## F4 Ni1 Rb1 [P-1]
DFT (PBE) results
density: 3.43 g/cm³
energy above competing phases: 99 meV/atom
cohesive energy: 3.71 eV/atom
states at Fermi level: 0.65 per eV per atom

## Br1 O3 Sr2 Tl1 [P-6m2]
DFT (r2SCAN) results
density: 5.82 g/cm³